- In2GaAsSb2 (P3m1, #156), pressure: 6 GPa: RPBE minimum optical phonon frequency ω_min at the Γ point (imaginary modes negative) 27.30 cm-1
- Cu2NiO4 (Imma, #74), under biaxial strain of -1.5% in the (001) plane: DFT (PBE) volume 10 Å³ per atom